{"compound": "cubic B7 Na3 O12", "space_group": "I-43d, cubic", "method": "r²SCAN+U ΔSCF, scaled to measurement", "absorption energy E_abs of the lowest Eu²⁺ 4f→5d transition [eV]": 2.96}